## tetragonal ordered Sr$_{0.25}$Ca$_{0.75}$S (P4/mmm), +1.5% uniaxial strain along [110]
PET-OMat-S (machine-learned potential) results
volume: 25 Å³ per atom

## tetragonal MnZn$_3$Te$_4$ (P$\bar{4}$2m), -1.6% biaxial strain in the (110) plane
vdW-DF2 results
net magnetic moment: 0.0 μB per atom

## hexagonal NaAlAsH (P6$_3$mc)
HLE16 results
mean electronic relative permittivity: 5.202
long-wavelength refractive index (mean over directions): 2.281
birefringence (extraordinary less ordinary index): -0.523

## Ba2SrNa (Cmmm)
OFR2 results
density of states within about 0.2 eV of the Fermi level: 1.356 states/eV per atom
mean Fermi velocity: 2.425 10⁵ m/s

## tetragonal Ti$_2$MnFeRu$_4$ (I4/mmm)
PET-OMat-S (machine-learned potential) results
lowest optical phonon at the zone centre (negative if imaginary): 97.24 cm⁻¹

## trigonal Dy$_2$CN$_2$O$_2$ (P$\bar{3}$m1)
PBEsol+SOC results
net magnetic moment: 1.4 μB per atom

## tetragonal Na$_2$Mg$_2$PBi (P4mm)
HSE06 results
calculated smallest direct gap: 1.059 eV

## YVOSe2 (C2/m), at 5 GPa
HISS results
net magnetic moment: 0.4 μB per atom

## orthorhombic CoB (Pnma), +0.8% biaxial strain in the (001) plane
MACE-MPA-0 (machine-learned potential) results
lowest optical phonon at the zone centre (negative if imaginary): 168.0 cm⁻¹

## hexagonal CaNbB$_4$ (P6/mmm)
PBEsol results
resistivity at 300 K: 18 μΩ cm

## NiAs-type MgSe, +3% biaxial strain in the (0001) plane, other dimensions held
HSE12 results
calculated smallest direct gap: 3.163 eV
experiment: unstrained MgSe (zincblende, F-43m): band gap 4.0 eV

## trigonal ordered LuAl$_{0.5}$Ga$_{0.5}$WO$_6$ (P$\bar{3}$)
r2SCAN+D3(BJ)-ATM results
remark: doubtful: it includes the strain energy of another functional's geometry
formation energy: -2.8 eV per atom

## GaAl2In2BAs6 (Cm)
r2SCAN results
density: 4.928 g/cm³
mean distance to the nearest neighbour: 2.360 Å
lattice constant a: 20.93 Å
lattice constant b: 3.977 Å
lattice constant c: 6.586 Å
β of the conventional cell: 90.09 °

## SnIn4Te7 (P-3m1)
r2SCAN+rVV10 results
volume: 31 Å³ per atom

## Na3BiS4 (I-42m)
PBEsol results
remark: without LO-TO splitting
highest zone-center phonon frequency: 320 cm⁻¹

## tetragonal InSc (P4/mmm)
PBEsol+SOC results
remark: doubtful
mean Fermi velocity: 2.860 10⁵ m/s